First-principles data

At the rVV10 level, ZrMoW2Te8 in Pm (remark: doubtful: the cell and its end members may not have kept one structure) shows a mixing energy relative to ZrMo₃Te₈ and ZrW₃Te₈ in the Pm structure of 1.229 meV atom⁻¹.